monoclinic BiScO3 [C2/c] by r2SCAN -> mean phonon frequency (Bi) 103 cm-1, mean phonon frequency (Sc) 279 cm-1, mean phonon frequency (O) 384 cm-1
Ag2CdSnSeS3 [Cm] by r2SCAN+rVV10 -> mean phonon frequency (Ag) 69 cm-1, mean phonon frequency (Cd) 94 cm-1, mean phonon frequency (Sn) 141 cm-1, mean phonon frequency (Se) 145 cm-1, mean phonon frequency (S) 248 cm-1
tetragonal AgCuPSe4 [I-4] by r2SCAN+rVV10 -> mean phonon frequency (Ag) 82 cm-1, mean phonon frequency (Cu) 137 cm-1, mean phonon frequency (P) 340 cm-1, mean phonon frequency (Se) 140 cm-1
ThCr2Si2-type LaCo2P2 by r2SCAN -> mean phonon frequency (La) 105 cm-1, mean phonon frequency (Co) 214 cm-1, mean phonon frequency (P) 310 cm-1
tetragonal Ca2CuO2Cl2 [I4/mmm] by r2SCAN -> mean phonon frequency (Ca) 181 cm-1, mean phonon frequency (Cu) 229 cm-1, mean phonon frequency (O) 374 cm-1, mean phonon frequency (Cl) 154 cm-1
defect stannite ZnGa2Se4 by r2SCAN -> mean phonon frequency (Zn) 146 cm-1, mean phonon frequency (Ga) 176 cm-1, mean phonon frequency (Se) 155 cm-1
orthorhombic AuInSnSe3 [Cmcm] by r2SCAN+rVV10 -> mean phonon frequency (Au) 74 cm-1, mean phonon frequency (In) 108 cm-1, mean phonon frequency (Sn) 85 cm-1, mean phonon frequency (Se) 140 cm-1
orthorhombic Ba2ScAlS5 [Cmc2_1] by r2SCAN+rVV10 -> mean phonon frequency (Ba) 93 cm-1, mean phonon frequency (Sc) 209 cm-1, mean phonon frequency (Al) 317 cm-1, mean phonon frequency (S) 227 cm-1
orthorhombic VSi2 [Fddd] by r2SCAN -> mean phonon frequency (Si) 321 cm-1
hexagonal Ti5Ge3O [P6_3/mcm] by r2SCAN -> mean phonon frequency (Ti) 241 cm-1, mean phonon frequency (Ge) 195 cm-1, mean phonon frequency (O) 362 cm-1
trigonal SrCo2F6 [P-31m] by r2SCAN+U -> mean phonon frequency (Sr) 138 cm-1, mean phonon frequency (Co) 219 cm-1, mean phonon frequency (F) 271 cm-1
tetragonal GaCrWO6 [P4_2nm] by r2SCAN+U -> mean phonon frequency (Ga) 225 cm-1, mean phonon frequency (Cr) 316 cm-1, mean phonon frequency (W) 188 cm-1, mean phonon frequency (O) 483 cm-1
CoGeRuO6 [P-31c] by r2SCAN+U -> mean phonon frequency 387 cm-1, Debye temperature of the mean phonon frequency 742 K, widest phonon gap 23 cm-1, zero point energy 71.9 meV/atom, isochoric specific heat at 298 K 0.504 J/(g K)
cubic K2LiAlF6 by r2SCAN -> mean phonon frequency (K) 155 cm-1, mean phonon frequency (Li) 287 cm-1, mean phonon frequency (Al) 459 cm-1, mean phonon frequency (F) 300 cm-1
BaGeIrO6 [P312] by r2SCAN -> mean phonon frequency (Ba) 92 cm-1, mean phonon frequency (Ge) 257 cm-1, mean phonon frequency (Ir) 199 cm-1, mean phonon frequency (O) 457 cm-1
trigonal ordered Cs1.5Na0.5CrO4 [P-3m1] by r2SCAN -> mean phonon frequency (Cs) 66 cm-1, mean phonon frequency (Na) 142 cm-1, mean phonon frequency (Cr) 442 cm-1, mean phonon frequency (O) 408 cm-1
monoclinic Gd2W2O9 [P2_1/c] by r2SCAN -> mean phonon frequency (Gd) 123 cm-1, mean phonon frequency (W) 199 cm-1, mean phonon frequency (O) 458 cm-1
monoclinic Mn2TeS6 [C2/m] by r2SCAN+rVV10 -> mean phonon frequency (Mn) 226 cm-1, mean phonon frequency (Te) 123 cm-1, mean phonon frequency (S) 235 cm-1
Li3TaO4 [C2/m] by r2SCAN -> mean phonon frequency (Li) 356 cm-1, mean phonon frequency (Ta) 170 cm-1, mean phonon frequency (O) 446 cm-1
double perovskite Ca2ScSbO6 by r2SCAN -> mean phonon frequency (Ca) 211 cm-1, mean phonon frequency (Sc) 296 cm-1, mean phonon frequency (Sb) 249 cm-1, mean phonon frequency (O) 424 cm-1
hexagonal K2GeF6 [P6_3mc] by r2SCAN -> mean phonon frequency (K) 119 cm-1, mean phonon frequency (Ge) 311 cm-1, mean phonon frequency (F) 312 cm-1
rhombohedral BaHgO2 [R-3m] by r2SCAN -> mean phonon frequency (Ba) 98 cm-1, mean phonon frequency (Hg) 86 cm-1, mean phonon frequency (O) 352 cm-1
rhombohedral Mn2CrTaO6 [R3] by r2SCAN+U -> mean phonon frequency (Mn) 186 cm-1, mean phonon frequency (Cr) 310 cm-1, mean phonon frequency (Ta) 173 cm-1, mean phonon frequency (O) 438 cm-1
tetragonal MgInCrO4 [P4_122] by r2SCAN+U -> mean phonon frequency (Mg) 340 cm-1, mean phonon frequency (In) 173 cm-1, mean phonon frequency (Cr) 324 cm-1, mean phonon frequency (O) 467 cm-1